InCo$_4$Ti$_3$ (R$\bar{3}$m) was studied in DFT (r2SCAN), where its average Bader volume of Ti equals 9.8 Å³, its average Bader volume of Co equals 15.7 Å³ and its average Bader volume of In equals 16.9 Å³. Within r2SCAN+rVV10, Pd$_3$NiSb$_{12}$ (R$\bar{3}$) is found to have an average Bader volume of Ni of 14.2 Å³, an average Bader volume of Pd of 20.2 Å³ and an average Bader volume of Sb of 27.9 Å³. Within r2SCAN+rVV10, CeLaO$_2$I$_2$ (P4mm) is found to have an average Bader volume of La of 19.9 Å³, an average Bader volume of Ce of 19.4 Å³, an average Bader volume of O of 13.2 Å³ and an average Bader volume of I of 44.9 Å³. Within DFT (r2SCAN), EuRb$_3$Si$_2$O$_7$ (P6$_3$/mmc) is found to have an average Bader volume of Rb of 24.9 Å³, an average Bader volume of Eu of 15.1 Å³, an average Bader volume of Si of 2.8 Å³ and an average Bader volume of O of 16.7 Å³.